| crystal | system | method | remark | result |
|---|---|---|---|---|
| Al_Zr substitution in the TiN(001)/amorphous ZrO2/TiN(001) sandwich containing 5.2 extra O per nm² | in a-ZrO2, 8.4 Å from the outermost atomic plane of the electrode at interface 1, coordinated by 6 O, 8.6×10¹³ cm⁻² | LAK | one site in one model; includes a wider rearrangement of the stack; not checked against measurements | formation energy with E_F pinned to the electrode's Fermi level, against fcc Al and hcp Zr 2.03 eV |
| N-substituted O site in an a-HfO2 stack with TiN(001) electrodes on both sides and 5.2 more O per square nanometre | in a-HfO2, 4.7 Å from the outermost atomic plane of the electrode at interface 1, coordinated by 3 Hf, 8.6×10¹³ cm⁻² | DFT (r2SCAN) | one site in one model; includes a wider rearrangement of the stack; not checked against measurements | ΔE_f at the gate-electrode Fermi level, N2 and O2 molecules as references 4.14 eV |
| interstitial H in a stack of amorphous Al2O3 between Ru(0001) electrodes | 1.1 Å from the electrode's outer plane at interface 1, 10.5×10¹³ per cm² | DFT (r2SCAN) | one site in one model; not checked against measurements | formation energy at the metal gate Fermi level, chemical potential from H2 molecules -0.66 eV |
| Y_Hf substitutional defect in the Ti3AlC(001)/m-HfO2(001)/Ti3AlC(001) heterostructure | at interface 1, 2.9 Å from the electrode's outer plane, bonded to 6 O, 7.5×10¹³ per cm² | hybrid DFT (HSE06) | one site in one model; run without spin; a hybrid's energy for a metal is a doubtful reference; not checked against measurements | formation energy at the electrode's Fermi level (against hcp Y and hcp Hf) -1.39 eV |
| N on O's site in a stack of orthorhombic Hf0.5Zr0.5O2 between W(001) electrodes with 6.0 more O per nm² | at interface 1, in the electrode monolayer next to the oxide, with 1 W–defect and 2 Zr–defect bonds, 7.5×10¹³ cm⁻² | LAK | one site in one model; the defect moves or rebonds away from this site; includes another atom's leaving its site; includes a wider rearrangement of the stack; far spins add noise; not checked against measurements | ΔE_f at the gate-electrode Fermi level, N2 and O2 molecules as references 2.73 eV |
| Al incorporated in place of Hf in a stack of (010)-oriented monoclinic HfO2 between (110)-oriented tungsten electrodes with 5.6 additional O per nm² | interface 2, m-HfO2 side, 10.6 Å from the electrode's surface plane, site bonded to 7 O, 9.4×10¹³ /cm² | DFT (r2SCAN) | one site in one model; includes a wider rearrangement of the stack; not checked against measurements | formation energy with E_F pinned to the electrode's Fermi level, against fcc Al and hcp Hf 2.41 eV |
| O_N substitution in the TiN(001)/amorphous Al2O3/TiN(001) sandwich | at interface 1, in the electrode monolayer next to the oxide, with 1 Al–defect and 5 Ti–defect bonds, 8.6×10¹³ cm⁻² | LAK | one site in one model; includes a wider rearrangement of the stack; not checked against measurements | ΔE_f at the gate-electrode Fermi level, O2 and N2 molecules as references -1.82 eV |
| interstitial O in a stack of orthorhombic Hf0.5Zr0.5O2 between TiN(111) electrodes with 5.6 more O per nm² | 5.5 Å from the electrode's outer plane at interface 1, in the orthorhombic Hf0.5Zr0.5O2, 6.3×10¹³ per cm² | LAK | one site in one model; only one void was searched; not checked against measurements | formation energy at the metal gate Fermi level, chemical potential from O2 molecules -4.11 eV |